First-principles data

According to r2SCAN meta-GGA, a neutral zinc vacancy (V_Zn) in triclinic strontium platinum zinc antimonide SrPt4ZnSb (#2) (42-atom simulation cell, with respect to the elemental phases) has an E_f of 1.37 eV.
At the DFT (PBEsol) level, a neutral barium vacancy (V_Ba) in tetragonal barium palladium tin antimonide BaPd2SnSb (#129) (30-atom simulation cell, with respect to the elemental phases) shows an E_f of 3.89 eV.
According to HSE06 hybrid DFT, neutral carbon at an interstitial site (C_i) in tetragonal SrZnBi2 intermetallic (#139) (32-atom simulation cell, with respect to the elemental phases) (remark: doubtful: it includes the strain energy of another functional's geometry) has an E_f of 4.75 eV.
At the PBEsol+D3 level, a neutral strontium vacancy (V_Sr) in hexagonal SrAuBi intermetallic (#194) (24-atom simulation cell, with respect to the elemental phases) (remark: doubtful: it includes the strain energy of another functional's geometry) shows an E_f of 3.90 eV.
At the r²SCAN+SOC level, a neutral Nb vacancy (next to 3 C and 3 N) in TaNb3C2N2 (P-6m2) (32-atom cell, from the pure elements) shows an E_f of 3.47 eV.
At the SevenNet-l3i5 (machine-learned potential) level, a neutral Pd-on-Mg antisite in Mg2PdGa8 (P4/mmm) (33-atom cell, from the pure elements) shows an E_f of -0.97 eV.
At the HSE06 hybrid DFT level, a neutral aluminum vacancy (V_Al) in triclinic Cs2Al2P2O9 (#2) (45-atom simulation cell, with respect to the elemental phases) (remark: doubtful: it includes the strain energy of another functional's geometry) shows an E_f of 13.58 eV.
At the MACE-MPA-0 (machine-learned potential) level, a neutral strontium vacancy (V_Sr) (12-fold site) in cubic Sr4Zn intermetallic (#221) (35-atom host supercell, Sr-rich regime) shows an E_f of 0.72 eV.
At the r2SCAN meta-GGA level, a neutral titanium vacancy (V_Ti) (site 1 of 2) in tetragonal Ti3MnPt12 intermetallic (#123) (32-atom simulation cell, with respect to the elemental phases) shows an E_f of 3.89 eV.
According to r²SCAN+D3(BJ)-ATM, a neutral barium self-interstitial (Ba_i) in trigonal barium strontium aluminum oxide BaSrAl4O8 (#162) (42-atom simulation cell, with respect to the elemental phases) has an E_f of 6.00 eV.
According to DFT (PBEsol), a neutral cobalt vacancy (V_Co) in rhombohedral Ir2CoPt intermetallic (#160) (36-atom simulation cell, with respect to the elemental phases) has an E_f of 1.63 eV.
At the HSE06 hybrid DFT level, a neutral calcium vacancy (V_Ca) in rhombohedral calcium lanthanum yttrium telluride Ca3LaY3Te8 (#166) (30-atom simulation cell, with respect to the elemental phases) (remark: doubtful: it includes the strain energy of another functional's geometry) shows an E_f of 1.45 eV.
According to DFT (PBEsol), a neutral antimony antisite on the copper site (Sb_Cu) in cubic copper tin antimonide Cu4SnSb (#216) (24-atom simulation cell, with respect to the elemental phases) has an E_f of 1.30 eV.
At the r2SCAN meta-GGA level, a neutral nitrogen vacancy (V_N) (site 3 of 4) in monoclinic scandium indium aluminum nitride ScIn6AlN8 (#12) (32-atom simulation cell, with respect to the elemental phases) shows an E_f of 2.86 eV.
At the MACE-MPA-0 (machine-learned potential) level, a neutral silver vacancy (V_Ag) in rhombohedral silver tantalum oxide AgTaO3 (#167) (40-atom simulation cell, with respect to the elemental phases) shows an E_f of 0.06 eV.
According to DFT (PBEsol), a neutral arsenic vacancy (V_As) in trigonal In3GaP3As (#156) (32-atom simulation cell, with respect to the elemental phases) (remark: doubtful) has an E_f of 1.99 eV.
According to HSE06 hybrid DFT, a neutral tellurium antisite on the zinc site (Te_Zn) (site 6 of 6) in rhombohedral magnesium zinc telluride MgZn6Te7 (#160) (42-atom simulation cell, with respect to the elemental phases) (remark: doubtful: it includes the strain energy of another functional's geometry) has an E_f of 3.27 eV.
At the BLYP level, a neutral nickel antisite on the copper site (Ni_Cu) (next to 4 Al, 6 Cu and 2 Ni) in tetragonal NiCu5Al2 intermetallic (#123) (32-atom simulation cell, with respect to the elemental phases) (remark: doubtful: it includes the strain energy of another functional's geometry) shows an E_f of -0.40 eV.
At the MACE-MPA-0 (machine-learned potential) level, a neutral O vacancy (next to 2 Bi) in BaBi4O6Cl2 (I4/mmm) (26-atom cell, from the pure elements) (remark: doubtful: it includes the strain energy of another functional's geometry) shows an E_f of 2.18 eV.
At the HSE06 hybrid DFT level, a neutral iridium self-interstitial (Ir_i) in tetragonal La2Ir3AgGa4 intermetallic (#115) (30-atom simulation cell, with respect to the elemental phases) (remark: doubtful: it includes the strain energy of another functional's geometry) shows an E_f of 0.49 eV.
According to r2SCAN meta-GGA, a neutral Sb-on-Zr antisite in HfZrSbAs (P-6m2) (32-atom cell, from the pure elements) has an E_f of 3.95 eV.
At the HSE06 hybrid DFT level, a neutral tungsten vacancy (V_W) (next to 7 Nb and 1 W) in orthorhombic Nb13W3 intermetallic (#38) (32-atom host supercell, Nb-rich regime) (remark: doubtful: it includes the strain energy of another functional's geometry) shows an E_f of 2.90 eV.
At the HSE06 hybrid DFT level, a neutral aluminum vacancy (V_Al) (site 3 of 3) in monoclinic Ga3Al4BN8 (#8) (32-atom simulation cell, with respect to the elemental phases) (remark: doubtful: the cell, or its vacuum, may be too small for this result) shows an E_f of 8.00 eV.
At the r²SCAN+D3(BJ) level, a neutral tellurium antisite on the selenium site (Te_Se) (site 1 of 5) in trigonal InGa7Te3Se5 (#156) (48-atom simulation cell, with respect to the elemental phases) shows an E_f of 0.44 eV.